DFT results

Compound  Theory  Remark  Segregation energy relative to the most stable site in bulk Rh (negative = favourable) [eV]
N diffusion along the Σ5 (001) twist grain boundary in fcc Rh  DFT-PBEsol  the same calculation in r2SCAN missed its lab check  -0.96